First-principles data

According to r2SCAN+rVV10, adsorbed NF3 on β-Si3N4(0001) with surface densities of 6.0 nm⁻² NH2 and 6.0 nm⁻² NH (coverage 0.67 per nm², intact) has a min. nonbonded d(N···N), adsorbate-surface of 3.06 angstrom and a maximum adsorption-induced F–N bond length change of 0.008 angstrom.